formula; symmetry; case; theory; result
(11-20)-oriented yttrium orthoaluminate surface; R-3c; 5.3 Å thick film; DFT (PBE); theoretical bandgap energy 3.9 eV
Cd2SbPS6; Cm; sheet, 1-layer; PBE+D3; energy of cleavage 0.3 J/m2
high-temperature tetragonal niobium oxyphosphate; -; -; HSE06@PBE; "theoretical width of the largest electronic gap close to EF 5.357 eV; theoretical gap between the highest occupied and lowest unoccupied levels 5.357 eV"
CoZnTe2; P-4m2; biaxially strained by +3% in the (001) plane; DFT (PBEsol); "cell parameter a 4.286 Å; c 5.654 Å"
CoNiB; Ima2; (010) surface, 4.9 Å film; PET-OMat-S (machine-learned potential); E_surf 2.8 J/m2
(010)-oriented Na3PN2O6 surface; Imm2; 15.7 Å thick film; DFT (r2SCAN); "mean distance to the closest neighbouring atom 1.603 Å; film thickness measured between the outermost atomic centers 13.98 Å; minimum distance between any two atoms 1.266 Å"
ordered CsBr0.5I0.5; P4/mmm; -; HSE06@PBE; theoretical bandgap energy 4.9 eV
YSc2Al3N6; C2/m; neutral nitrogen vacancy (site 2 of 2), 36-atom supercell; optB88-vdW; theoretical gap between the highest occupied and lowest unoccupied levels 0.000 eV